Formula & Symmetry & Case & Method & Remark & Relative energy vs. the P4mm polymorph [meV per atom] \\
\hline
BaTiO3 & Amm2 & - & LDA & doubtful: it includes the strain energy of another functional's geometry & -0.05 \\
Ba2ZrTiO6 & P4mm & started as Cm & MACE-MPA-0 (machine-learned potential) & - & 0.00 \\
cubic perovskite lead titanium oxide & - & input space group Pmmm, No. 47 & r2SCAN & doubtful: it includes the strain energy of another functional's geometry & 27.65 \\
orthorhombic potassium metaniobate & - & relaxed from orthorhombic Amm2 & MACE-MPA-0+D3(BJ) (machine-learned potential) & - & -1.18 \\
barium tin titanium oxide (Ba₂SnTiO₆) & Fm3̄m & - & PBEsol & - & -2.84 \\
cubic strontium titanium oxide & - & - & PBE+rVV10L & - & 0.55 \\
Pb2HfTiO6 & R3m & - & r2SCAN & doubtful: it includes the strain energy of another functional's geometry & 7.14 \\
intermetallic AgIn & P4mm & Cmm2 starting geometry & PBE & - & 0.00 \\
cubic PbZrO3 & Pm-3m & started as Pmmm & MACE-MPA-0 (machine-learned potential) & - & 43.80 \\
2H-copper indium oxide & - & - & r2SCAN+rVV10 & doubtful: it includes the strain energy of another functional's geometry & -466.7 \\
MgZnO2 & R-3m & - & TPSS & doubtful: it includes the strain energy of another functional's geometry & 0.48 \\
silver bismuth oxide (AgBiO₂) & P6₃/mmc & - & MACE-MPA-0 (machine-learned potential) & - & -185.0 \\
copper antimony diselenide & P2₁/m & - & rev-vdW-DF2 & doubtful: it includes the strain energy of another functional's geometry & -116.1 \\
zinc bismuth titanium oxide (ZnBi₂TiO₆) & Amm2 & - & WC & doubtful: it includes the strain energy of another functional's geometry & 14.84 \\
sodium tantalum niobium oxide (Na₂TaNbO₆) & P4/mmm & - & revPBE & doubtful: it includes the strain energy of another functional's geometry & 4.45 \\
sodium bismuth oxide (NaBiO₂) & C2/m & - & r2SCAN & doubtful: it includes the strain energy of another functional's geometry & -37.37 \\